Simulation summary

| Formula | Space group | Method | Result |
|---|---|---|---|
| FeAuO$_4$ | I4$_1$md | r2SCAN+U | EFG tensor eigenvalue V$_{zz}$ for Au -3.15 ×10²¹ V/m²; gold electric field gradient (EFG) asymmetry parameter 0.66; Au quadrupolar coupling magnitude 41.6 MHz; highest zero-field quadrupole resonance frequency of the Au nuclei 22.3 MHz |
| MnFe$_2$Pt | I4/mmm | r2SCAN meta-GGA | EFG tensor eigenvalue V$_{zz}$ for Pt -18.5 ×10²¹ V/m²; platinum electric field gradient (EFG) asymmetry parameter 0.00 |
| Ni15PtAl4 | P4/mmm | r2SCAN meta-GGA | EFG tensor eigenvalue V$_{zz}$ for Pt 1.90 ×10²¹ V/m²; platinum electric field gradient (EFG) asymmetry parameter 0.00 |
| Ni$_5$Pt$_4$Cu$_4$ | I4/m | r2SCAN meta-GGA | EFG tensor eigenvalue V$_{zz}$ for Pt 5.13 ×10²¹ V/m²; platinum electric field gradient (EFG) asymmetry parameter 0.07 |
| NiPd$_2$AuAl$_4$ | R$\bar{3}$m | r2SCAN meta-GGA | EFG tensor eigenvalue V$_{zz}$ for Au 2.49 ×10²¹ V/m²; gold electric field gradient (EFG) asymmetry parameter 0.00; Au quadrupolar coupling magnitude 33.0 MHz; highest zero-field quadrupole resonance frequency of the Au nuclei 16.5 MHz |
| Y$_2$Pd$_5$Pt | Pbam | r2SCAN meta-GGA | EFG tensor eigenvalue V$_{zz}$ for Pt -19.7 ×10²¹ V/m²; platinum electric field gradient (EFG) asymmetry parameter 0.01 |
| Sr2AuSi3 | Fmmm | r2SCAN meta-GGA | EFG tensor eigenvalue V$_{zz}$ for Au 40.5 ×10²¹ V/m²; gold electric field gradient (EFG) asymmetry parameter 0.03; Au quadrupolar coupling magnitude 536 MHz; highest zero-field quadrupole resonance frequency of the Au nuclei 268 MHz |
| Mg16PtZn12 | Cm | r2SCAN meta-GGA | EFG tensor eigenvalue V$_{zz}$ for Pt 13.5 ×10²¹ V/m²; platinum electric field gradient (EFG) asymmetry parameter 0.53 |
| NiRhPt | Cmcm | r2SCAN meta-GGA | EFG tensor eigenvalue V$_{zz}$ for Pt 0.38 ×10²¹ V/m²; platinum electric field gradient (EFG) asymmetry parameter 0.55 |
| Y$_3$Rh$_2$AuZn$_3$ | P$\bar{6}$2m | r2SCAN meta-GGA | EFG tensor eigenvalue V$_{zz}$ for Au 13.0 ×10²¹ V/m²; gold electric field gradient (EFG) asymmetry parameter 0.00 |
| Mg$_8$Pt$_2$Ga | C2/m | r2SCAN meta-GGA | EFG tensor eigenvalue V$_{zz}$ for Pt 5.53 ×10²¹ V/m²; platinum electric field gradient (EFG) asymmetry parameter 0.11 |
| TaPt9Sn2 | P4/mmm | r2SCAN meta-GGA | EFG tensor eigenvalue V$_{zz}$ for Ta -2.19 ×10²¹ V/m²; Ta quadrupolar coupling magnitude 168 MHz; highest zero-field quadrupole resonance frequency of the Ta nuclei 36.0 MHz |
| ZrTiAgAu | P4mm | r2SCAN meta-GGA | EFG tensor eigenvalue V$_{zz}$ for Au -17.1 ×10²¹ V/m²; gold electric field gradient (EFG) asymmetry parameter 0.00 |
| KIrP | P4/nmm | r2SCAN+rVV10 | EFG tensor eigenvalue V$_{zz}$ for Ir 8.77 ×10²¹ V/m²; iridium electric field gradient (EFG) asymmetry parameter 0.00 |
| La$_8$RuRhPt$_2$ | P2/m | r2SCAN meta-GGA | EFG tensor eigenvalue V$_{zz}$ for Ru 8.09 ×10²¹ V/m² |
| YPt$_4$In | F$\bar{4}$3m | r2SCAN meta-GGA | EFG tensor eigenvalue V$_{zz}$ for Pt -31.0 ×10²¹ V/m²; platinum electric field gradient (EFG) asymmetry parameter 0.00 |
| Ni2Rh2IrPt2 | C2/m | r2SCAN meta-GGA | EFG tensor eigenvalue V$_{zz}$ for Ir -3.05 ×10²¹ V/m²; iridium electric field gradient (EFG) asymmetry parameter 0.84; Ir quadrupolar coupling magnitude 60.1 MHz; highest zero-field quadrupole resonance frequency of the Ir nuclei 33.4 MHz; EFG tensor eigenvalue V$_{zz}$ for Pt 2.92 ×10²¹ V/m²; platinum electric field gradient (EFG) asymmetry parameter 0.70 |
| Pd3PtGe4 | Pm | r2SCAN meta-GGA | EFG tensor eigenvalue V$_{zz}$ for Pt 7.13 ×10²¹ V/m²; platinum electric field gradient (EFG) asymmetry parameter 0.17 |
| SrCaIrZn | R3m | r2SCAN+rVV10 | EFG tensor eigenvalue V$_{zz}$ for Ir 12.9 ×10²¹ V/m²; iridium electric field gradient (EFG) asymmetry parameter 0.00; Ir quadrupolar coupling magnitude 255 MHz; highest zero-field quadrupole resonance frequency of the Ir nuclei 128 MHz |
| Nb$_4$RuPt$_3$ | Pmmm | r2SCAN meta-GGA | EFG tensor eigenvalue V$_{zz}$ for Ru 0.81 ×10²¹ V/m²; ruthenium electric field gradient (EFG) asymmetry parameter 0.68 |
| Hg$_3$Te$_2$Cl$_2$ | I2$_1$3 | r2SCAN+rVV10 | EFG tensor eigenvalue V$_{zz}$ for Hg -50.7 ×10²¹ V/m²; mercury electric field gradient (EFG) asymmetry parameter 0.27; Hg quadrupolar coupling magnitude 474 MHz; highest zero-field quadrupole resonance frequency of the Hg nuclei 240 MHz |
| RuPt$_2$Al$_3$ | P4/mmm | r2SCAN meta-GGA | EFG tensor eigenvalue V$_{zz}$ for Pt -14.3 ×10²¹ V/m²; platinum electric field gradient (EFG) asymmetry parameter 0.00 |
| AgCuHgSnSe4 | I-4 | r2SCAN+rVV10 | EFG tensor eigenvalue V$_{zz}$ for Hg -9.34 ×10²¹ V/m²; mercury electric field gradient (EFG) asymmetry parameter 0.00; Hg quadrupolar coupling magnitude 87.4 MHz; highest zero-field quadrupole resonance frequency of the Hg nuclei 43.7 MHz |
| Bi$_2$IrO$_6$ | P4$_2$/mnm | r2SCAN meta-GGA | EFG tensor eigenvalue V$_{zz}$ for Ir 17.4 ×10²¹ V/m²; iridium electric field gradient (EFG) asymmetry parameter 0.10 |
| Y2Pd3Au3 | R32 | r2SCAN meta-GGA | EFG tensor eigenvalue V$_{zz}$ for Au -25.3 ×10²¹ V/m²; gold electric field gradient (EFG) asymmetry parameter 0.34; Au quadrupolar coupling magnitude 334 MHz; highest zero-field quadrupole resonance frequency of the Au nuclei 170 MHz |
| Nb$_4$PtC$_2$ | Cmcm | r2SCAN meta-GGA | EFG tensor eigenvalue V$_{zz}$ for Pt 23.0 ×10²¹ V/m²; platinum electric field gradient (EFG) asymmetry parameter 0.67; carbon electric field gradient (EFG) asymmetry parameter 0.15 |
| Ce$_2$Pt$_2$Pb | P4/mbm | r2SCAN meta-GGA | EFG tensor eigenvalue V$_{zz}$ for Pt 29.6 ×10²¹ V/m²; platinum electric field gradient (EFG) asymmetry parameter 0.03; lead electric field gradient (EFG) asymmetry parameter 0.14 |
| Ba$_2$Ir$_2$In$_3$ | C2/m | r2SCAN meta-GGA | EFG tensor eigenvalue V$_{zz}$ for Ir 25.3 ×10²¹ V/m²; iridium electric field gradient (EFG) asymmetry parameter 0.69 |
| Ca$_2$PdPtZn | Imm2 | r2SCAN meta-GGA | EFG tensor eigenvalue V$_{zz}$ for Pt -31.0 ×10²¹ V/m²; platinum electric field gradient (EFG) asymmetry parameter 0.87 |
| ScPtGa | Pnma | r2SCAN meta-GGA | EFG tensor eigenvalue V$_{zz}$ for Pt 34.2 ×10²¹ V/m²; platinum electric field gradient (EFG) asymmetry parameter 0.23 |
| Cs2HgBiH | P21/m | r2SCAN+rVV10 | EFG tensor eigenvalue V$_{zz}$ for Hg 64.4 ×10²¹ V/m²; mercury electric field gradient (EFG) asymmetry parameter 0.17; Hg quadrupolar coupling magnitude 603 MHz; highest zero-field quadrupole resonance frequency of the Hg nuclei 303 MHz |
| Ni$_4$Pt$_5$ | I4/mmm | r2SCAN meta-GGA | EFG tensor eigenvalue V$_{zz}$ for Ni 0.68 ×10²¹ V/m²; Ni quadrupolar coupling magnitude 2.66 MHz; highest zero-field quadrupole resonance frequency of the Ni nuclei 1.53 MHz |